HfTi4S4Se6 [P3m1] by rVV10 → volume 21.9 Å³ per atom
Ta3Rh5 [Cmmm] by r²SCAN+rVV10 → ΔE_f -0.56 eV atom⁻¹
ZrMoSi4C6 [Pmm2] by DFT-PBEsol → ΔE_f -0.01 eV atom⁻¹
Re3Si4 [I4/mmm], under 4 GPa pressure by DFT (r2SCAN) → volume 12.8 Å³ per atom
AgTlTe [Pnma], +0.8% biaxial strain parallel to (001) by hybrid DFT (HSE06) → calculated E_g 1.19 eV
CsRbSbF5 [Amm2] by PET-MAD-S 1.6 (machine-learned potential) → volume 20.1 Å³ per atom
K2PbSnSb2 [P3m1] by DFT-PBEsol → bulk modulus 22 GPa
CaZrIr2 [P4/mmm] by HSE12 (remark: doubtful) → near-Fermi-level density of states (DOS, window half-width ≈ 0.2 eV) 0.281 states/eV per atom, mean carrier speed at the Fermi energy 6.959 10⁵ m/s
SnGe2 [Imm2] by DFT (r2SCAN) → near-Fermi-level density of states (DOS, window half-width ≈ 0.2 eV) 0.017 states/eV per atom
TiZrCu2 [P4mm] by hybrid DFT (HSE06) → ΔE_f -0.10 eV atom⁻¹
Ni5Al3 [Cmmm], -1% biaxial strain in the (100) plane by hybrid DFT (HSE06) → near-Fermi-level density of states (DOS, window half-width ≈ 0.2 eV) 0.293 states/eV per atom, ΔE vs. the undeformed cell 1.341 meV atom⁻¹, average in-plane normal stress (+ tensile, − compressive) -2.120 GPa
CaPd2Sn [P4/mmm] by hybrid DFT (HSE06) → lowest q = 0 optical phonon frequency ν_opt (minus sign if imaginary) 52.11 cm^-1